Computed values

Measurements on PbS (Fm-3m) find a band gap of 0.4 eV (298 K). At the HSE06 hybrid DFT level, PbS (lead sulfide) (space group P4/ncc) shows a calculated band gap of 1.77 eV. According to HSE06 hybrid DFT, Cu5AgAl6Si11P20Se4 (space group P1) has a calculated band gap of 2.01 eV.